DFT results

Ga7N3As4 (R3m)
functional: MACE-MPA-0 (machine-learned potential)
elastic constant C44: 32.41 GPa
Poisson's ratio (Hill average): 0.327
Vickers hardness (empirical estimate): 4.718 GPa
longitudinal speed of sound in a polycrystal: 4.743 km/s
transverse speed of sound in a polycrystal: 2.407 km/s
elastic Debye temperature: 305.1 K

Fe-Pb compound FePb4 (P4/mcc, No. 124)
functional: PET-OMat-S (machine-learned potential)
elastic constant C44: 13.64 GPa
highest zone-centre vibration of the computed cell: 163.5 cm⁻¹
Poisson's ratio (Hill average): 0.305
longitudinal speed of sound in a polycrystal: 2.080 km/s
transverse speed of sound in a polycrystal: 1.102 km/s
elastic Debye temperature: 120.7 K

Co-Ni-Mn compound CoNiMn2 (P-6m2, No. 187)
functional: PBEsol
elastic constant C44: 133.3 GPa
Poisson's ratio (Hill average): 0.298
longitudinal speed of sound in a polycrystal: 7.132 km/s
transverse speed of sound in a polycrystal: 3.826 km/s
elastic Debye temperature: 587.4 K

MgHgZnS3 (magnesium mercury zinc sulfide) (P3m1, No. 156)
functional: PET-OMAD-S+D3(BJ) (machine-learned potential)
elastic constant C44: 16.55 GPa
Poisson's ratio (Hill average): 0.369
longitudinal speed of sound in a polycrystal: 4.313 km/s
transverse speed of sound in a polycrystal: 1.965 km/s
elastic Debye temperature: 236.8 K

Nb-Rh-Co compound NbRh2Co (P4/mmm, No. 123)
functional: PET-OMat-S (machine-learned potential)
elastic constant C44: 167.8 GPa
Poisson's ratio (Hill average): 0.257
longitudinal speed of sound in a polycrystal: 6.211 km/s
transverse speed of sound in a polycrystal: 3.550 km/s
elastic Debye temperature: 487.5 K

MgZn5Se6 (magnesium zinc selenide) (P3m1, No. 156)
functional: MACE-MPA-0 (machine-learned potential)
elastic constant C44: 20.13 GPa
Poisson's ratio (Hill average): 0.310
longitudinal speed of sound in a polycrystal: 4.311 km/s
transverse speed of sound in a polycrystal: 2.261 km/s
elastic Debye temperature: 259.9 K

tantalum monoarsenide (Fm-3m, No. 225)
functional: PBEsol
elastic constant C44: 11.31 GPa
Poisson's ratio (Hill average): 0.372

Co-Ag compound CoAg7 (Fm-3m, No. 225), constrained to the CoPd7 lattice
functional: PBEsol
elastic constant C44: 97.64 GPa
largest spin moment on one atom: 1.291 μB
Poisson's ratio (Hill average): 0.375
longitudinal speed of sound in a polycrystal: 5.102 km/s
transverse speed of sound in a polycrystal: 2.279 km/s
elastic Debye temperature: 316.3 K

Co4As4Te3Se (R3, No. 146)
functional: MACE-MPA-0 (machine-learned potential)
elastic constant C44: 77.96 GPa
Poisson's ratio (Hill average): 0.238
longitudinal speed of sound in a polycrystal: 5.193 km/s
transverse speed of sound in a polycrystal: 3.046 km/s
elastic Debye temperature: 384.0 K

Cd2Sc3AlO8 (cadmium scandium aluminum oxide) (R-3m, No. 166)
functional: SevenNet-l3i5 (machine-learned potential)
elastic constant C44: 48.14 GPa
Poisson's ratio (Hill average): 0.329
longitudinal speed of sound in a polycrystal: 6.711 km/s
transverse speed of sound in a polycrystal: 3.391 km/s
elastic Debye temperature: 484.6 K

HfTiNbPb (P4mm)
functional: PET-MAD-S 1.6 (machine-learned potential)
elastic constant C44: 51.88 GPa
Poisson's ratio (Hill average): 0.344
longitudinal speed of sound in a polycrystal: 3.776 km/s
transverse speed of sound in a polycrystal: 1.841 km/s
elastic Debye temperature: 226.4 K

Ru-Ni-Ti-Al compound RuNi3Ti3Al (R3m, No. 160)
functional: SevenNet-0 (machine-learned potential)
elastic constant C44: 30.92 GPa
Poisson's ratio (Hill average): 0.406
longitudinal speed of sound in a polycrystal: 5.265 km/s
transverse speed of sound in a polycrystal: 2.094 km/s
elastic Debye temperature: 296.0 K

Ag4In3Sn2Sb (P3m1)
functional: SevenNet-l3i5 (machine-learned potential)
elastic constant C44: 13.56 GPa
Poisson's ratio (Hill average): 0.431
longitudinal speed of sound in a polycrystal: 2.959 km/s
transverse speed of sound in a polycrystal: 1.032 km/s
elastic Debye temperature: 119.5 K

Ba4AsTe2Br (I4/mmm, No. 139)
functional: PET-OMAD-S+D3(BJ) (machine-learned potential)
elastic constant C44: 10.44 GPa
Poisson's ratio (Hill average): 0.265
longitudinal speed of sound in a polycrystal: 3.287 km/s
transverse speed of sound in a polycrystal: 1.858 km/s
elastic Debye temperature: 182.8 K

Lu3PBi2 (P-3m1, No. 164)
functional: SevenNet-0 (machine-learned potential)
elastic constant C44: 39.23 GPa
Poisson's ratio (Hill average): 0.340
longitudinal speed of sound in a polycrystal: 3.150 km/s
transverse speed of sound in a polycrystal: 1.551 km/s
elastic Debye temperature: 173.6 K

HgZn2S2Se (R3m, No. 160)
functional: PET-OMAD-S+D3(BJ) (machine-learned potential)
elastic constant C44: 16.59 GPa
Poisson's ratio (Hill average): 0.357
longitudinal speed of sound in a polycrystal: 3.986 km/s
transverse speed of sound in a polycrystal: 1.878 km/s
elastic Debye temperature: 226.6 K

Ca3Sc4O9 (calcium scandium oxide) (R3, No. 146)
functional: SevenNet-0+D3(BJ) (machine-learned potential)
elastic constant C44: 41.29 GPa
Poisson's ratio (Hill average): 0.316
longitudinal speed of sound in a polycrystal: 7.788 km/s
transverse speed of sound in a polycrystal: 4.038 km/s
elastic Debye temperature: 573.3 K

Fe-Pt-Ni compound Fe4Pt4Ni (I4/mmm, No. 139)
functional: EAM (force field)
elastic constant C44: 84.40 GPa
Poisson's ratio (Hill average): 0.384
longitudinal speed of sound in a polycrystal: 4.145 km/s
transverse speed of sound in a polycrystal: 1.796 km/s
elastic Debye temperature: 260.4 K

PbSi5Ge6 (P3m1, No. 156)
functional: PET-OMat-S (machine-learned potential)
elastic constant C44: 31.93 GPa
Poisson's ratio (Hill average): 0.254
longitudinal speed of sound in a polycrystal: 4.897 km/s
transverse speed of sound in a polycrystal: 2.812 km/s
elastic Debye temperature: 324.7 K

NaCuCoTeSe (P3m1)
functional: PET-OMat-S (machine-learned potential)
elastic constant C44: 13.65 GPa
Poisson's ratio (Hill average): 0.326
longitudinal speed of sound in a polycrystal: 3.168 km/s
transverse speed of sound in a polycrystal: 1.610 km/s
elastic Debye temperature: 192.7 K

Ta2VO6 (P42/mnm)
functional: PBEsol
remark: not the ground state
elastic constant C44: 86.74 GPa
largest spin moment on one atom: 1.940 μB
Poisson's ratio (Hill average): 0.309
longitudinal speed of sound in a polycrystal: 6.305 km/s
transverse speed of sound in a polycrystal: 3.317 km/s
elastic Debye temperature: 491.9 K

Y3Ru2Sn (P4/mmm)
functional: PET-OMat-S (machine-learned potential)
elastic constant C44: 37.69 GPa
Poisson's ratio (Hill average): 0.308
longitudinal speed of sound in a polycrystal: 4.300 km/s
transverse speed of sound in a polycrystal: 2.264 km/s
elastic Debye temperature: 268.4 K

LiBaCa3B3N6 (R-3m)
functional: PET-MAD-S 1.6 (machine-learned potential)
elastic constant C44: 51.64 GPa
Poisson's ratio (Hill average): 0.264
longitudinal speed of sound in a polycrystal: 6.612 km/s
transverse speed of sound in a polycrystal: 3.743 km/s
elastic Debye temperature: 520.0 K

Hf2Sn2C3O (R-3m, No. 166), at 15 GPa
functional: PET-OMAD-S (machine-learned potential)
elastic constant C44: 103.4 GPa
Poisson's ratio (Hill average): 0.281
longitudinal speed of sound in a polycrystal: 5.974 km/s
transverse speed of sound in a polycrystal: 3.297 km/s
elastic Debye temperature: 477.2 K

Al-Ni-Ag compound Al4Ni3Ag (P-4m2, No. 115)
functional: MACE-MPA-0 (machine-learned potential)
elastic constant C44: 68.65 GPa
Poisson's ratio (Hill average): 0.332

Sr2CuGe (strontium copper germanide) (R3m, No. 160)
functional: r2SCAN
remark: doubtful: differences from other cells or methods may come from unequal k-meshes, smearings or other settings
elastic constant C44: 3.72 GPa

Sr4TaNbO9 (strontium tantalum niobium oxide) (P3c1, No. 158)
functional: PET-OMat-S (machine-learned potential)
elastic constant C44: 36.05 GPa
Poisson's ratio (Hill average): 0.312
longitudinal speed of sound in a polycrystal: 5.252 km/s
transverse speed of sound in a polycrystal: 2.744 km/s
elastic Debye temperature: 364.7 K

Pt-Co compound PtCo2 (Fd-3m, No. 227)
functional: BEEF-vdW
elastic constant C44: 83.27 GPa
largest spin moment on one atom: 1.837 μB
Poisson's ratio (Hill average): 0.342
longitudinal speed of sound in a polycrystal: 4.638 km/s
transverse speed of sound in a polycrystal: 2.276 km/s
elastic Debye temperature: 325.5 K

Ta3Cr7FeAl (P3m1)
functional: SevenNet-0 (machine-learned potential)
elastic constant C44: 31.49 GPa
Poisson's ratio (Hill average): 0.436
longitudinal speed of sound in a polycrystal: 5.150 km/s
transverse speed of sound in a polycrystal: 1.739 km/s
elastic Debye temperature: 247.3 K

gamma-molybdenum monocarbide (P-6m2, No. 187)
functional: MACE-MPA-0 (machine-learned potential)
elastic constant C44: 111.2 GPa
Poisson's ratio (Hill average): 0.324
longitudinal speed of sound in a polycrystal: 8.020 km/s
transverse speed of sound in a polycrystal: 4.096 km/s
elastic Debye temperature: 628.4 K
experiment: MoC (phase not stated): Poisson's ratio 0.2038 (298 K, sample density 7.60 g/cm3, not fully dense), Debye temperature 620 K

Au3Si (gold silicide) (Pm-3m, No. 221)
functional: PBEsol
elastic constant C44: 6.32 GPa
Poisson's ratio (Hill average): 0.474
longitudinal speed of sound in a polycrystal: 3.213 km/s
transverse speed of sound in a polycrystal: 0.709 km/s
elastic Debye temperature: 94.39 K

Sc4Ir2Mg (R-3m)
functional: PET-OMAD-S (machine-learned potential)
elastic constant C44: 37.83 GPa
Poisson's ratio (Hill average): 0.381
longitudinal speed of sound in a polycrystal: 4.433 km/s
transverse speed of sound in a polycrystal: 1.943 km/s
elastic Debye temperature: 243.9 K